Simulation summary

r2SCAN's bands with HSE06's correction to the gap (with spin-orbit coupling) run on CsYHgTe3 (space group Cmcm), temperature: 300, doping: 20 finished: computed Eg with SOC (negative values indicate band overlap) = 1.53 eV
r2SCAN's bands with HSE06's correction to the gap (with spin-orbit coupling) run on chalcopyrite BeSnAs2, temperature: 300, doping: 20 finished: computed Eg with SOC (negative values indicate band overlap) = 1.23 eV
r²SCAN run on hexagonal SrGa2As2 (space group P6_3/mmc), temperature: 300, doping: 20 finished: computed Eg with SOC (negative values indicate band overlap) = 0.14 eV
r2SCAN's bands with HSE06's correction to the gap (with spin-orbit coupling) run on cubic ScRhTe (space group F-43m), temperature: 300, doping: 20 finished: computed Eg with SOC (negative values indicate band overlap) = 0.93 eV
r2SCAN's bands with HSE06's correction to the gap (with spin-orbit coupling) run on tetragonal RuGa3 (space group P4_2/mnm), temperature: 300, doping: 20 finished: computed Eg with SOC (negative values indicate band overlap) = 0.80 eV